Calculations on the aq. reaction producing CH3COOH + SiH2(OH)(OSbH2) from CH3C(O)OOH + SiH2(OH)(SbH2) (1 M undissociated species in pure water, implicit solvent only) with ωB97M-V/C-PCM//B3LYP-D4 (remark: checked against only a few measurements) yield a Gibbs energy of reaction at 25 °C of -416.6 kJ/mol.
With HSE06 (relaxed in HSE06), we obtain for F on O's site in amorphous Ga-Zn oxide (Ga:Zn = 1:1) (at an O site originally bonded to Ga at 1.80 Å, Ga at 1.83 Å, Zn at 1.95 Å, Fermi level at the conduction band minimum, against ½F2 and ½O2) (remark: a learned potential made the glass; not checked against measurements; one site in one model) a formation energy (charge +1) of -0.18 eV and a formation energy (charge -1) of 0.64 eV.